DFT results

Ba2TaAs3 (Cmcm, No. 63), (100) surface, 19.2 Å film by DFT-r2SCAN → WF 2.0 eV
Ag2CuIn4 (C2/m), (110) surface, 8.1 Å film by DFT-r2SCAN → WF 4.1 eV
Sc4GeO8 (C2/m), (110) surface, 8.9 Å film by DFT-r2SCAN → electron affinity 1.6 eV
K3ZrTa2O9 (P-3m1, No. 164), neutral Ta vacancy (V_Ta), 30-atom cell, from the pure elements by MACE-MPA-0 (machine-learned potential) → defect formation energy 17.1 eV
Sr3Pd4Sb4 (Immm, No. 71), neutral Sr self-interstitial (Sr_i), 33-atom cell, from the pure elements by DFT-r2SCAN → defect formation energy 1.2 eV
Sc2Zr2Ag (I4/mmm, No. 139) by DFT-r2SCAN → density of states N(E) averaged over approximately E_F ± 0.2 eV 1.207 states/eV per atom
SrPdCuGe2 (I-4m2, No. 119), (100) surface, 4.3 Å film by BEEF-vdW (remark: doubtful: it includes the strain energy of another functional's geometry) → E_surf 0.8 J/m²
A15 Mo3Pt (Pm-3n), Zn substituting for Pt, 1 in 8 by MS-PBEl (remark: doubtful: it includes the strain energy of another functional's geometry) → ΔE_sub 0.6 eV